{"compound": "AlSi2O6", "space_group": "#21", "system": "Ga_{Al}, 1/4 substitution", "method": "GGA-PBEsol", "density of states within about 0.4 eV of the Fermi level [states/eV per atom]": 0.635}